DFT results

Formula  Symmetry  Theory  Average DOS within approximately ±0.4 eV of the Fermi level [states/eV per atom]
cubic Ti3Zn  Pm-3m  SG4  1.180